Calculated properties

1. 4H-SiC in P63mc, Mo on C's site, 4H polytype, hexagonal (h) C site, charge +2, Mo relaxed off the site, like an interstitial beside a vacancy: DFT (r2SCAN) displacement of Mo from the lattice site 1.54 Å